[r²SCAN] C-type Dy2O3, La atom occupying a Dy lattice site, on the 8a site with 6 O neighbours at a mean 2.28 Å: unpaired electron count excluding 4f shells at charge 0 = 0.0, unpaired electron count excluding 4f shells at charge -1 = 1